According to DFT (PBEsol), TaN (P-6m2, #187) (WC-type structure, under a constant hydrostatic pressure of 4 GPa, in shear on (0001) along [1-100], other stresses relaxed, stress and strain counted from the hydrostatic state) has a true stress in shear at 1.4% strain of 3.70 GPa, a true stress in shear at 3.5% strain of 9.18 GPa, a true stress in shear at 7% strain of 17.8 GPa, a true stress in shear at 10.5% strain of 25.2 GPa, a true stress in shear at 12.2% strain of 27.9 GPa and a true stress in shear at 14% strain of 29.6 GPa.
According to r2SCAN+rVV10//rev-vdW-DF2, solid Hf(C16H34N2O2)(OiPr)2 (C16H34N2O2 has SMILES CN(CCN(C)CC([O-])C(C)(C)C)CC([O-])C(C)(C)C) (molecular crystal, space group P-1, 2 formula units per primitive cell, hypothetical packing copied from the Ti analogue) (remark: the same calculation in rev-vdW-DF2 missed its lab check on differences between like compounds) has a vibrationless sublimation energy Δ_subE at 0 K of 146.1 kJ/mol and a molar enthalpy of sublimation at T = 298 K, taken as the electronic sublimation energy minus 2RT of 141.2 kJ/mol.
At the RPBE + Boltzmann transport level, SrCu2Ga (R-3m) (remark: the same calculation in r2SCAN missed its lab check) shows an electrical resistivity due to phonon scattering at 673 K, current along a of 25.6 μΩ cm, a ρ_c(673 K), phonon-limited of 165 μΩ cm and a direction-averaged phonon-limited resistivity at 673 K of 35.6 μΩ cm.
According to B2GP-PLYP-D3(BJ)//ωB97X-D3(BJ), the gas-phase dissociative ionization e⁻ + GeMe3(OCH2CF3) → GeMe3⁺ + OCH2CF3 + 2 e⁻ (remark: not checked against measurements) has a 0 K thermochemical limit for the reaction of 10.50 eV.